First-principles data

FeSi-type RuGe by PET-OMat-S (machine-learned potential) -> average volume per atom 14.6 Å³/atom
monoclinic Ca₂ZrTiO₆ (space group C2/m) by PBE+U -> average volume per atom 12.5 Å³/atom